Calculated properties

Compound & Symmetry & System & Functional & Remark & Result \\
\hline
orthorhombic GeAsSe & Pnna, orthorhombic & carbon in an interstitial position, each chemical potential set to the energy per atom of the pure element & rev-vdW-DF2 with HSE06 band edges & a lower state may be missing; not checked against measurements & defect formation energy at mid-gap 2.81 eV; thermodynamically stable charge state at E$_{F}$ = E$_{VBM}$ + E$_{g}$/2 0.00 e \\
amorphous In-Ga-Zn-O (In:Ga:Zn = 2:1:2) & - & Zn atom (bonded to 5 O; to 4 O without the defect; 3.61 Å from the defect) at an O vacancy holding one H (charge -1; as H on metal; the missing O was bonded to 3 In and 1 Ga; nearest metals Ga at 1.6 Å, In at 2.2 Å, In at 2.4 Å, In at 2.5 Å and Ga at 3.4 Å) & LAK on r2SCAN geometries & such values missed their lab check; a learned potential made the glass; the structure isn't a minimum in HSE06; it may ionize in a larger cell; metals trap two of the electrons, and in HSE06 such forms are almost never as stable as charge +1 & ⁶⁷Zn quadrupolar coupling constant C_Q 20.9 MHz \\
Al_Ti in the TiN(001)/a-SiO$_{2}$/TiN(001) stack with 1.7 excess O per nm² & - & electrode plane in contact with the oxide, interface 1, first shell of 5 N, defect coverage 8.6×10¹³ cm⁻² & GGA-PBEsol & one site in one model; only its sign was checked against measurements & ΔΦ$_{B}$,n (> 0 when the effective work function increases) 0.00 eV \\
gas-phase dissociative electron attachment e⁻ + AsHMe2 → AsHMe⁻ + CH3 & - & - & PBE0-D3(BJ)//ωB97X-D3(BJ) & not checked against measurements & thermochemical threshold E$_{th}$(0 K) 1.83 eV \\
a-InGaZnO$_{4}$ (low density, 4.75 g/cc) & - & O atom (bonded to 2 In and 1 Ga; 1.81 Å from the defect) at interstitial H (charge +1; as a hydroxyl; nearest metals Ga at 2.4 Å, Ga at 2.6 Å, Zn at 2.7 Å, Zn at 2.9 Å and In at 3.2 Å) & r²SCAN & not checked against measurements; a learned potential made the glass; without the cell's charged background, about 0.2 eV higher per unit of positive charge; with the core hole its sign may differ & initial-state ΔBE(O 1s) vs. the O mean in the defect-free film 0.15 eV; O 1s BE shift (initial state only, same atom, defective minus pristine) 0.35 eV \\
Ru adatom (single) on Ru(0001), top layer Ru_3In in composition & - & - & transition-state theory on PBEsol & not checked against measurements; the added element's arrangement is assumed & rate constant k$_{hop}$(25 °C) per path, easiest direction 1.3e-12 s⁻¹; rate constant k$_{hop}$(100 °C) per path, easiest direction 1e-07 s⁻¹; rate constant k$_{hop}$(250 °C) per path, easiest direction 0.041 s⁻¹; rate constant k$_{hop}$(400 °C) per path, easiest direction 51 s⁻¹ \\
the reaction Ru(acac)2(CO)2(g) + Al(CH3)3(g) → RuAl(s) + 1/2 CH3CHCHC(CH3)O(g) + 3 CH3CCH(g) + 3/2 HCHO(g) + 2 CO(g) + 2 H2O(g) & - & acac: acetylacetonate & RPBE//rev-vdW-DF2 & this method missed its lab check, putting depositions too far uphill & reaction energy (electronic) 7.04 eV; reaction Gibbs energy at 200 °C with all gaseous species at partial pressures of 1 bar 1.43 eV; reaction Gibbs energy at 300 °C with all gaseous species at partial pressures of 1 bar 0.37 eV; reaction Gibbs energy at 400 °C with all gaseous species at partial pressures of 1 bar -0.68 eV \\
neodymium-doped HfO$_{2}$ in the polar Pca2_1 phase, Nd on 6.25% of cation sites with compensating V_O on 1.56% of O sites & - & (111)-oriented film at 0% biaxial strain, single Hf$_{30}$Nd$_{2}$O$_{63}$ special quasirandom structure & r2SCAN+rVV10 & not checked against measurements & a-axis length 5.254 Å; b-axis lattice constant 5.043 Å; c-axis lattice parameter 5.088 Å \\
Ti(CH$_{3}$)$_{2}$* + H* → Ti(CH$_{3}$)* + CH$_{4}$* on the Si-terminated TiSi(210) surface (b < c < a) & - & - & harmonic transition-state theory on RPBE//rev-vdW-DF2 & the saddle is only one stage's, and another may be higher; DFT didn't follow the whole path & log10 of the reverse reaction rate per site in s⁻¹ at unit coverages and 300 °C 8.2 \\
potassium interstitial in amorphous Al$_{2}$O$_{3}$ & - & +1 charge state, Fermi level at the middle of the gap, averaged over supercells using the most stable site in each & PBEsol on r2SCAN geometries & not checked against measurements; a learned potential made the glass; the glass settled further in some cells & E$_{sol}$ (ref. bulk K) -1.21 eV; incorporation energy relative to an isolated K atom -2.13 eV \\
amorphous In-Zn oxide (In:Zn = 1:1) & - & In atom (neighbours O at 2.10, 2.16, 2.17, 2.20, 2.25 and 2.39 Å; nearest metal In at 3.01 Å; 2.65 Å from the defect) at interstitial H (charge 0; as H on metal; nearest metals Zn at 1.7 Å, In at 2.2 Å, Zn at 2.3 Å, In at 2.6 Å and Zn at 2.9 Å) & HSE06 on r2SCAN geometries & a learned potential made the glass; the structure isn't a minimum in HSE06; this method's Ga and In couplings were 30 to 70% too small in two measured radicals; the isotropic part lacks core polarization; this form is never the stable one in HSE06 & isotropic hyperfine interaction with the indium-115 nucleus -82.5 MHz; ¹¹⁵In hyperfine interaction along the principal axis of weakest coupling -80.1 MHz; intermediate-magnitude principal value of the ¹¹⁵In hyperfine tensor -81.7 MHz; largest-magnitude principal value of the ¹¹⁵In hyperfine tensor -85.7 MHz \\
hexagonal LuCd$_{2}$ & P6/mmm, hexagonal & - & GGA-PBEsol & not checked against measurements; the phonons aren't converged; the lattice has imaginary phonons at 295 K in one or more functionals & λ$_{e}$-ph 0.427; transport electron-phonon coupling constant λ$_{tr}$ along a 0.417; transport electron-phonon coupling constant λ$_{tr}$ along c 0.608; logarithmic average phonon frequency ω$_{log}$ 8.41 meV \\
wurtzite aluminium nitride & - & aluminum-site gold, charge-state-specific ground-state geometry & HSE & not checked against measurements & relaxation volume in charge state -2 with the Fermi level at the valence band maximum 11.7 Å³; trace of the relaxation volume tensor for q = -2, E$_{F}$ at the CBM -2.3 Å³; gradient of formation energy against tensile biaxial strain, (001) plane, charge -2, p-type limit (E$_{F}$ at VBM) -410 meV/%; dE_f/dε (uniaxial stress ∥ [100], tensile ε > 0, q = -2, E$_{F}$ = E$_{VBM}$) -146 meV/% \\
the aqueous oxidation of the Si-Si bond of Si(SiH3)(PH2)(OH)-SiH3 (a cluster model of silicon with phosphorus) by H2O2 & - & 3 further explicit waters, etchant at 1 mol/L, multistep oxidation & ωB97M-V/SMD//B3LYP-D4 & this method missed its lab check & free energy of activation ΔG$_{act}$ (25 °C, max. rise from reactants or any prior minimum) 110.3 kJ mol⁻¹; log10 of the pseudo-first-order Eyring rate constant per bond in s⁻¹ at 25 °C and 1 mol/L etchant -6.5; common logarithm of the per-bond second-order rate constant k$_{2}$ in L mol⁻¹ s⁻¹ (Eyring theory, 25 °C, infinite dilution) -6.5 \\
Ge(110) slab with H atoms on the remaining surface sites & - & band of the Si-H stretch of SiH3 bonded to Si (2 modes per cell) at the reacting site after the step Si2H6(g) → Si2H5* + H* (at two bonded surface atoms (bare Ge and bare Ge)), computational cell 1.4 nm² in area & rev-vdW-DF2 & the product may have lower forms & bond length averaged over the stretching bonds 1.497 Å \\
corundum (aluminium oxide) & - & defect pair of aluminum-site silicon and the oxygen vacancy, defect charge of -1 & r²SCAN & such values missed their lab check & initial-state O 1s core-level binding-energy shift relative to the perfect crystal (single atom 2.0 Å from the defect center, lower value of the 2 inequivalent sites at that distance) 0.26 eV; initial-state chemical shift of the oxygen 1s binding energy, referenced to the perfect lattice, for the atom with the higher value of 2 distinct kinds lying 2.0 Å from the centre of the defect 0.33 eV; initial-state O 1s core-level binding-energy shift relative to the perfect crystal (single atom 2.5 Å from the defect center, lower value of the 2 inequivalent sites at that distance) -1.76 eV; initial-state chemical shift of the oxygen 1s binding energy, referenced to the perfect lattice, for the atom with the higher value of 2 distinct kinds lying 2.5 Å from the centre of the defect -1.59 eV; initial-state ΔBE(O 1s) vs. defect-free crystal (single atom at r = 2.9 Å from defect center) -0.35 eV; initial-state O 1s core-level binding energy shift relative to pristine bulk for an atom 3.0 Å from the defect center (3rd highest value among 3 inequivalent site types at that distance) -1.46 eV \\
a-InZnO (In:Zn = 1:2) & - & O atom (bonded to 1 In and 3 Zn; to 2 In and 2 Zn without the defect; 1.89 Å from the defect) at an O vacancy holding one H (charge -1; as H on metal; the missing O was bonded to 2 In and 2 Zn; nearest metals Zn at 1.9 Å, Zn at 2.0 Å, In at 2.2 Å, In at 2.4 Å and Zn at 3.3 Å) & r²SCAN & such values missed their lab check; a learned potential made the glass; it may ionize in a larger cell; metals trap two of the electrons, and in HSE06 such forms are almost never as stable as charge +1; the sign means little, as η is near 1 & ¹⁷O NMR quadrupolar coupling parameter C_Q 3.38 MHz; electric field gradient asymmetry parameter 0.91 \\
H-transfer step from adsorbed CH$_{3}$NHCCH$_{2}$ to the Rh(111) surface, CH$_{3}$NHCCH$_{2}$* → CH$_{2}$CNHCH$_{2}$* + H* & - & - & harmonic transition-state theory on r2SCAN+rVV10//rev-vdW-DF2 & the same calculation in rev-vdW-DF2 missed its lab check on barriers; the slab's lower magnetic state isn't used & log10 k$_{f}$(200 °C) in s⁻¹ 7.0; log10 k$_{f}$(300 °C) in s⁻¹ 8.2; log10 k$_{f}$(400 °C) in s⁻¹ 9.0; log10 of the reverse reaction rate per site in s⁻¹ at unit coverages and 300 °C 5.6 \\
shorted ferroelectric capacitor with P4mm PbTiO$_{3}$(001) meeting the terminal Ir plane of IrAl(001) at both interfaces & - & 17 cation planes thick, ending in TiO2, CsCl-type IrAl strained to fit the film, abrupt single-domain model, at the interface that the polarization points toward & r2SCAN+rVV10 & not checked against measurements; the electrode is strained by up to 8.3% & interface distance d from the film's terminal cations to the electrode's first atomic layer 1.89 Å; first-layer buckling of the electrode 0.00 Å; areal charge density σ of the nearer electrode half from Bader analysis -1.05 e/nm²; avg. Bader charge, outermost film O -1.18 e; furthest extent of the film's oxygen beyond its last cation layer towards the electrode -0.31 Å \\
Pt(111) with adsorbed Pt(CH$_{3}$)(CO) & - & - & r2SCAN+rVV10//rev-vdW-DF2 & the same calculation in rev-vdW-DF2 missed its lab check & formation energy referenced to solid Pt and gas-phase CH$_{4}$, H$_{2}$O and H$_{2}$ 2.00 eV \\
a-MgSiO$_{3}$ & - & reaction Si-O + HF → Si-F + H-O of one molecule with one Si-O bond, for one 1.59 Å Si–O bond chosen for a low-energy transition state, attacked Si bonded to 4 O, leaving O bonded to 1 Si and 2 Mg at 90° and 135° to that bond & r2SCAN+rVV10 & barely checked against measurements; a learned potential made the glass; other bonds change too; probably about 0.2 eV too low, to judge by coupled cluster on molecules; the search is unsure in glasses with a metal; the highest of 2 saddles; the attacked bond doesn't fully break; counted from a lower form of the glass & TS energy (relative to the isolated molecule and bare glass) -0.32 eV \\
2H-molybdenum(IV) selenide & - & molybdenum-site indium, best-case growth conditions for incorporation, μ_In = -1.68 eV and μ_Mo = -2.27 eV with the elemental standard states as zero & r2SCAN+rVV10 with HSE06 band edges & not checked against measurements & charge-state 0 formation energy (E$_{F}$ at the VB maximum) 3.65 eV; charge-state -1 formation energy (E$_{F}$ at the VB maximum) 4.17 eV; charge-state -2 formation energy (E$_{F}$ at the VB maximum) 5.28 eV; charge-state -3 formation energy (E$_{F}$ at the VB maximum) 6.68 eV; defect formation energy at mid-gap 3.48 eV \\
amorphous Ga2O3 & - & O atom (bonded to 4 Ga; 2.77 Å from the defect) at interstitial H (charge -1; as a hydroxyl; nearest metals Ga at 2.5 Å, Ga at 2.5 Å, Ga at 2.6 Å, Ga at 2.7 Å and Ga at 2.7 Å) & r²SCAN & not checked against measurements; a learned potential made the glass; metals trap two of the electrons, and in HSE06 such forms are almost never as stable as charge +1; includes a lasting rearrangement of the glass; without the cell's charged background, about 0.2 eV higher per unit of positive charge; with the core hole its sign may differ & initial-state ΔBE(O 1s) vs. the O mean in the defect-free film -0.06 eV; O 1s BE shift (initial state only, same atom, defective minus pristine) -0.10 eV \\
the Al vacancy on Al-terminated D022 Al3Hf(112) & - & top atoms shifted to the lowest form found in the cut's own cell & RPBE & not checked against measurements; its lowest form is Hf vacancy plus Hf on Al's site & effective formation energy at 300 °C relative to the stoichiometric bulk crystal 0.86 eV \\